Simulation summary

reaction Cu(dmap)* + O* → Cu(CH3N(CH3)CH2C(CH3)O)* + OH* on Cu(111), dmap: 1-dimethylamino-2-propoxide; harmonic transition-state theory on rev-vdW-DF2 (remark: this method missed its lab check on barriers); log10 of the forward rate constant in s⁻¹ (200 °C, per site at unit coverages) 4.2; log10 of the forward rate constant in s⁻¹ (300 °C, per site at unit coverages) 5.8; log10 of the forward rate constant in s⁻¹ (400 °C, per site at unit coverages) 7.0; log10 of the backward rate constant in s⁻¹ (300 °C, per site at unit coverages) 1.6
addition reaction RuOF4 + NH3 → Ru(NH2)(OH)F4 in the gas phase; PW6B95-D3(BJ)//ωB97X-D3(BJ) (remark: not checked against measurements; spin-contaminated); activation enthalpy at 298 K (from separated reactants, triplet path) 91.9 kJ/mol
unsupported (011) nanosheet comprising 10 cationic layers of orthorhombic Pca21-HfO2, uncapped clean surfaces, c-axis polar; r2SCAN on r2SCAN+rVV10 geometries (remark: not checked against measurements; includes the effect of the field from its faces' net charge; it may have no barrier to the lower form; only metastable); excess energy per surface area (mean of both faces, relative to the crystal) 1.983 J/m²; energy relative to the bulk monoclinic (P21/c) phase 521.4 meV per cation
interstitial O in amorphous In-Ga-Zn oxide (In:Ga:Zn = 3:1:1), charge 0, as a peroxide ion, with O bonded to Zn at 1.96 Å, In at 2.22 Å, In at 2.26 Å, and O bonded to Ga at 2.03 Å, Zn at 2.05 Å, In at 2.59 Å; r2SCAN (remark: a learned potential made the glass); O-O bond length 1.487 Å; highest harmonic wavenumber of the defect's atoms, with the host held 851 cm-1; mean Bader charge of that O -0.72 e